First-principles data

With GGA-PBEsol, we obtain for the (0001) surface of Mg2PtSn in P63/mmc (16.9 Å film) a surface energy of 0.98 J/m2.
With r2SCAN+D3(BJ)-ATM, we obtain for the (100) surface of Cu2GeSe3 in Cmc2_1 (11.7 Å thick) a surface energy of 0.38 J/m2.